Computed values

With SevenNet-0 (machine-learned potential), we obtain for monoclinic Cu<sub>3</sub>La<sub>2</sub>O<sub>6</sub>Y (110) in C2/m, No. 12 (3.6 Å slab) a surface energy σ of 0.63 J/m^2. Calculations on rhombohedral As<sub>4</sub>HgIn<sub>4</sub>Se (11-20) in R3m, No. 160 (6.5 Å slab) with r2SCAN+D3(BJ)+SOC (remark: doubtful: it includes the strain energy of another functional's geometry) yield a surface energy σ of 0.64 J/m^2. With hybrid DFT (HSE06), we obtain for the (100) surface of Ca2Pd6Sb in C2/m (4.7 Å film) (remark: doubtful: it includes the strain energy of another functional's geometry) a surface energy σ of 1.04 J/m^2. With DFT (r2SCAN), we obtain for orthorhombic Al<sub>4</sub>NbNi<sub>2</sub>Ru<sub>3</sub> (010) in Amm2, No. 38 (4.2 Å slab) a surface energy σ of 2.29 J/m^2. With HSEsol, we obtain for hexagonal BaGa (11-20) in P6<sub>3</sub>/mmc, No. 194 (8.4 Å slab) (remark: doubtful: it includes the strain energy of another functional's geometry) a surface energy σ of 0.59 J/m^2. Calculations on tetragonal Co<sub>4</sub>Ti<sub>3</sub>V (110) in P4/mmm, No. 123 (10.4 Å slab) with DFT (r2SCAN) (remark: doubtful) yield a surface energy σ of 2.38 J/m^2. With MACE-MPA-0 (machine-learned potential), we obtain for the (100) surface of SrNi2P2 in I4/mmm (15.6 Å film) a surface energy σ of 1.06 J/m^2. With hybrid DFT (HSE06), we obtain for tetragonal Ag<sub>2</sub>KSbSe<sub>4</sub> (100) in I-42m, No. 121 (17.5 Å slab) (remark: doubtful: the cells may differ in a second way, such as a distortion that only some of them made, so their differences needn't come from the stated change) a surface energy σ of 0.13 J/m^2.